hexagonal RhCo (space group No. 187) by AM05 => net magnetic moment 1.1 μB/atom
Ba2TiFeO6 (space group P4/mmm) by WC => net magnetic moment 0.3 μB/atom
tetragonal ScCuFe2S4 (space group No. 123) by PBE => net magnetic moment 0.5 μB/atom
orthorhombic VCo2NiSi2 (space group No. 26) by revTPSS => net magnetic moment 0.4 μB/atom